Computed values

Compound, Space group, Functional, Remark, "E_mix (ref. SrCaO₂ and SrCaS₂, both I41/amd) [meV atom⁻¹]"
CaOSSr, "I4₁md, tetragonal", hybrid DFT (HSE06), doubtful: the cell and its end members may not have kept one structure, 147.1